First-principles data

## Y3RuO7 (C2221), Co substituting for Ru, 1 in 4
r²SCAN results
remark: not the ground state
net spin magnetisation per cell: 11 Bohr magnetons
highest spin magnetic moment among all atomic sites: 1.784 Bohr magnetons

## TaCu (P4/nmm), (110) surface, 7.9 Å film
HSE03 results
D(E) averaged from about 0.2 eV below to about 0.2 eV above EF: 0.746 states/eV per atom

## Co3Zr2Hf(10-10) surface (No. 164), thickness t = 11.5 Å
PBEsol results
surface energy per unit area: 2.0 J/m2

## IrCaO3 (No. 182), Cr_{Ir}, 1 in every 6 substituted
HSE06 results
net spin magnetisation per cell: 1 Bohr magnetons
highest spin magnetic moment among all atomic sites: 2.165 Bohr magnetons

## Pd(111) surface (No. 225), thickness t = 4.5 Å
MEAM (force field) results
surface energy per unit area: 1.4 J/m2
experimental value: Pd (fcc, Fm-3m): mean surface energy 2.1 J/m²

## Heusler Co2MnGa (Fm-3m), Re substituting for Ga, 12.5% Re
PBEsol results
D(E) averaged from about 0.4 eV below to about 0.4 eV above EF: 0.589 states/eV per atom
net spin magnetisation per cell: 36.01 Bohr magnetons
highest spin magnetic moment among all atomic sites: 2.881 Bohr magnetons

## Cu4As(110) surface (No. 87), thickness t = 8.2 Å
r²SCAN results
work function Φ: 5.2 eV

## RuLu6O12 (No. 148), Li_{i}^{0}, 38 atoms/cell
r²SCAN results
D(E) averaged from about 0.4 eV below to about 0.4 eV above EF: 0.367 states/eV per atom
spin polarization ratio near the Fermi energy: 41.75 %
net spin magnetisation per cell: 5.007 Bohr magnetons
highest spin magnetic moment among all atomic sites: 1.746 Bohr magnetons